Simulation summary

rev-vdW-DF2 run on the reaction HfH(cyclo[CCHCHCHCH])CpCl* → Hf(cyclo[CCHCHCHCH])CpCl* + H* on Hf/N-terminated HfN(100) finished: r(Hf···H) of the scissile bond in the transition structure = 3.14 Å, ν_imag of the transition state (magnitude, slab frozen) = 274 cm⁻¹, net atomic Bader charges summed over the adsorbate in the transition state = -1.32 e, ΔE_ZPE‡ for the forward reaction = -0.07 eV